First-principles data

Crystal; Symmetry; Theory; Average volume per atom [Å^3/atom]
MgGeSe₂; P3̄m1; vdW-DF3-opt2; 21.8
Nb₄B₂SnS; P6̄m2; SOGGA; 14.8